| compound | symmetry | case | theory | lattice thermal conductivity (κxx + κyy + κzz)/3 at room temperature [W/mK] | average κL at room temperature (isotopically pure) [W/mK] |
|---|---|---|---|---|---|
| Al6P5As | C222 | +0.8% uniaxial strain along [010] | PET-MAD-S 1.6 (machine-learned potential) | 50.93 | 50.93 |